formula  system  functional  remark  result
amorphous InZnO_x (In/Zn = 1/1)  H atom (of a hydroxyl; nearest O at 0.985 and 2.55 Å; its O has Zn at 1.99 Å (which has 4 O), Zn at 2.02 Å (5 O), Zn at 2.08 Å (4 O)) at interstitial H (charge -1; as a hydroxyl; nearest metals In at 2.2 Å, Zn at 2.3 Å, Zn at 2.3 Å, Zn at 2.5 Å and Zn at 2.8 Å)  HSE06 on r2SCAN geometries  such values missed their lab check, which had only other elements; a learned potential made the glass; it may ionize in a larger cell; metals trap two of the electrons, and in HSE06 such forms are almost never as stable as charge +1  NQCC C_Q for ²H 0.248 MHz; asymmetry parameter η of the electric field gradient tensor 0.02
Pca2₁ ZrO2 with 12.5% Ga on cation sites, compensated by vacancies on 3.12% of O sites  clamped to the polar phase's (111) plane at +2% biaxial strain, in its own lowest orientation, one quasi-random Zr28Ga4O62 cell  DFT (PBEsol)  not checked against measurements; the polar phase is strongly distorted; the best-oriented polar phase is strongly distorted  energy relative to the polar o-phase (Pca2_1) film -1.4 meV per formula unit